First-principles data

Calculations on the (001) facet of K2PbO2 (potassium plumbite) [P-1] (terminated by K over Pb) with DFT (r2SCAN) yield a surface energy of 0.44 J/m².

With DFT (r2SCAN), we obtain for the (021) facet of B33 AlZr (terminated by Al over Zr) a surface energy of 1.94 J/m².

Calculations on the (10-11) surface of Ti6Sn2N [P-3m1] (ending in 2 Ti over TiSn) with DFT (r2SCAN) yield a surface energy of 1.87 J/m².

Calculations on the (10-11) facet of Fe6Ge4Zr [R-3m] (terminated by a half layer of Zr over Fe) with DFT (r2SCAN) yield a surface energy of 1.61 J/m².